| Compound | Symmetry | Method | Result |
|---|---|---|---|
| monoclinic BaHfBi₂O₈ | C2/m | MACE-MPA-0 (machine-learned potential) | shear modulus (Hill average) 27.76 GPa; Young's modulus (Hill average) 70.29 GPa; Poisson's ratio (Hill average) 0.266; longitudinal speed of sound in a polycrystal 3.481 km/s; transverse speed of sound in a polycrystal 1.966 km/s; elastic Debye temperature 255.2 K |
| rhombohedral KLiInAs | R3m | MACE-MPA-0 (machine-learned potential) | shear modulus (Hill average) 10.65 GPa; Young's modulus (Hill average) 27.31 GPa; elastic constant C11 46.51 GPa; elastic constant C12 18.17 GPa; elastic constant C13 8.28 GPa; elastic constant C33 31.82 GPa |